DFT results

formula & symmetry & system & theory & remark & result \\
\hline
monoclinic HfO2 & P2_1/c & Sn–C complex (Sn_Hf–C_O), on the O site with 4 Hf neighbours at a mean 2.20 Å, net spin 1 μB at charge -1 and 0 μB at charge -2 & HISS & one charge is never the lowest (negative U); such values missed their lab check & relaxation energy (charge -1, from the geometry of charge -2) 1.04 eV; Huang Rhys factor (charge -1, from the geometry of charge -2) 27; effective phonon energy (charge -1, along the -1/-2 configuration coordinate) 32 meV; relaxation energy (charge -2, from the geometry of charge -1) 1.06 eV; Huang Rhys factor (charge -2, from the geometry of charge -1) 27; effective phonon energy (charge -2, along the -1/-2 configuration coordinate) 33 meV \\
adsorbate-free β-Ga2O3(010) & - & N atom (bonded to 2 C and Hf, and to Ga of the surface; N-C 1.49 to 1.50 Å, N-Hf 2.20 Å, N-surface Ga 2.02 Å) of intact adsorbed HfCp(NMe2)3, coverage 0.73 per nm² & r²SCAN ΔSCF on r²SCAN+rVV10 geometries & its lab check passed, but had no case like this; the surface is metastable, as it has a lower form; partly dissociated, with a bond stretched by over 18%; a bond of the surface opens & core-level N 1s binding energy (from the vacuum level of the adsorbate-free surface, calibrated to one measured line) 404.78 eV \\
SiO2 on biaxially strained Si0.75Ge0.25(110) (in-plane lattice constant of Si) & - & Si dangling bond (backed by three Si, a centre of the Pb family) near the interface, 0.7 Å into the Si0.75Ge0.25 from interface 2, total charge 0, reaction: Si• + H2 → Si-H + H & r²SCAN & one path at one site in one model; the same calculation in HSE06 missed its lab check & reaction energy from separated reactants to separated products 1.30 eV \\
amorphous InGaZnO4 with 6.9 OH/nm² & - & band of the Ga-O stretch of O bonded to Ga and Mo (mixed with the Mo-O stretch of O bonded to Ga and Mo; the higher in wavenumber of 2 such; one mode per cell) at the reacting site after the step O-H* + O-MoO2Cl* → (O)2MoO2* + HCl (earlier: MoO2Cl2 binds at O-H and loses Cl as HCl), 1.2 nm² cell & rev-vdW-DF2 & not checked against measurements; one small patch, and a learned potential made the glass; the product may have lower forms & infrared intensity (per cell, field normal to the surface) 4.3 km/mol \\
near-interface Si dangling bond with two Si and one Ge back-bonds at SiO2 on Si-strained Si0.5Ge0.5(001) & - & 0.8 Å into the Si0.5Ge0.5 from interface 2, total charge 0, reaction: Si-H + HF → Si-F + H2 & HSE & one path at one site in one model; not checked against measurements & energy of the transition state relative to the neutral passivated site alone and HF in the gas 1.65 eV; energy of the final state relative to the neutral passivated site alone and HF in the gas -0.09 eV; reaction energy from separated reactants to separated products -0.72 eV \\
amorphous In-Ga-Zn oxide (In:Ga:Zn = 2:3:1) & - & O atom (neighbours Ga at 1.85 Å (which has 4 O), Zn at 2.04 Å (5 O), In at 2.10 Å (5 O)), defect-free, quenched sample 2, rearranged to a lower form, 1 eV broadening, energy scale calibrated to ZnO's measured peak & r²SCAN with half a core hole & such values missed their lab check; a learned potential made the glass & onset of the O K-edge absorption (where the cross-section reaches 0.25 Mb) 531.22 eV; centroid of the O K-edge absorption (over 528 to 548 eV) 538.65 eV; peak energy of the O K-edge absorption (1st of 3 peaks) 534.8 eV; peak energy of the O K-edge absorption (2nd of 3 peaks) 538.1 eV; peak energy of the O K-edge absorption (3rd of 3 peaks) 544.4 eV \\
cubic MgO & Fm-3m & Pt substitutional on Mg (Pt_Mg), charge 0, spin 1, about Oh symmetry, nucleus: Pt with 6 O at 2.23 Å, part of the defect and with the most spin & PBEsol on HSE06 geometries & transition-metal guests' couplings missed their lab check; much of the isotropic part may be the PAW potential's error; the orbital term is left out, and may be large & isotropic ¹⁹⁵Pt hyperfine coupling a -1080 MHz \\
4H-SiC & P63mc & S on C's site next to vanadium (V, which isn't a vacancy) on Si's site, 4H polytype, charge +2, spin 1/2, on the quasi-cubic site of C and the quasi-cubic site of Si, about Cs symmetry, nucleus: Si with 4 C at 1.86 to 1.90 Å, 3.23 Å from the atom with the most spin, mean of 2 alike & HSE & the isotropic part lacks core polarization & isotropic ²⁹Si hyperfine coupling a -6.27 MHz; axial ²⁹Si hyperfine coupling b (A∥ = a + 2b) -0.72 MHz \\
near-interface Si dangling bond backed by three Si, HfSiO4 on Si(001) & - & 0.6 Å into the Si from interface 1, the upper (001) face of Si against HfSiO4, total charge 0, reaction: Si• + H2S → Si-SH + H & r²SCAN & one path at one site in one model; the released atom ends up bonded, not free; an end point may not be fully relaxed; the path dips below its start; not checked against measurements & reaction energy (final less initial state) 0.20 eV \\
amorphous oxide of In and Ga in the atomic ratio 1:5 & - & O atom (neighbours Ga at 1.88 Å (which has 5 O), Ga at 1.91 Å (4 O), Ga at 2.00 Å (4 O); 2.5 Å from the defect) at interstitial H (charge -1; as H on metal; nearest metals Ga at 1.6 Å, Ga at 2.3 Å, Ga at 2.4 Å, Ga at 2.8 Å and Ga at 3.0 Å) & r²SCAN & not checked against measurements; a learned potential made the glass; usually not the lowest form at this charge; without the cell's charged background, about 0.2 eV higher per unit of positive charge; with the core hole its sign may differ & initial-state O 1s binding-energy shift (relative to its element's mean in the defect-free film) -0.43 eV; initial-state O 1s binding-energy shift (relative to the same atom without the defect) -0.62 eV \\
*Rh(CH2CHCH) → *Rh + *CH2CHCH on Rh(100) & - & - & harmonic transition-state theory on r²SCAN+rVV10//rev-vdW-DF2 & the same calculation in rev-vdW-DF2 missed its lab check on barriers & log10 of the forward rate constant in s⁻¹ (200 °C) 10.2; log10 of the forward rate constant in s⁻¹ (300 °C) 10.7; log10 of the forward rate constant in s⁻¹ (400 °C) 11.0; log10 of the backward rate constant in s⁻¹ (300 °C, per site at unit coverages) 9.2 \\
ferroelectric Pca2_1 Hf0.5Zr0.5O2(001) film sandwiched between Cr(110) electrodes under short-circuit conditions & - & 8 cation planes thick, ordered alloy, bcc Cr strained to fit the film, abrupt single-domain model, polarization counted from cubic fluorite, polarized from bottom to top, with one O moved from the film's outermost layer into the electrode at the bottom interface, one per 79 Å², neutral cell & PBEsol on r²SCAN+rVV10 geometries & the same calculation in r2SCAN+rVV10 missed its lab check; the electrode is strained by up to 5.4% & energy to move that O into the electrode 2.76 eV \\
GeO2 glass & - & reaction Ge-O + HCl → Ge-Cl + H-O of one molecule with one Ge-O bond, at one 1.74 Å bond picked as typical, with the attacked Ge bonded to 4 O, and the leaving O to 2 Ge at an angle of 127° to the bond & PBE0-D3(BJ) on r²SCAN+rVV10 geometries & a learned potential made the glass; the attacked bond doesn't fully break & calculated gap of the cell at Γ (in the product) 5.20 eV \\
TiB2 & P6/mmm & interstitial Zn & RPBE on r²SCAN geometries & not checked against measurements; may not be converged with the cell's size; it pushes an atom of B off its site & solution energy (against bulk Zn) 8.78 eV \\
gaseous SnC2H6S in the saturated vapor over solid Sn3(Me)6S3 & - & molecular crystal, space group P43212, 4 formula units per primitive cell & r²SCAN+rVV10//rev-vdW-DF2 & the same calculation in rev-vdW-DF2 missed its lab check on differences between like compounds; melting and decomposition are ignored & mole fraction (at the temperature where the vapor pressure is 1 Torr) 6.8e-16 \\
decomposition of surface-bound AlH(CH3)2 to surface-bound AlH(CH3) and CH3 on aluminum-terminated NiAl(100) & - & - & optB88-vdW//rev-vdW-DF2 & the same calculation in rev-vdW-DF2 missed its lab check; the saddle has no imaginary mode on a rigid slab; the top lies below the separated reactants or products & activation barrier from the adsorbed reactant -0.01 eV; energy of the transition state relative to the gas-phase reactant -2.15 eV \\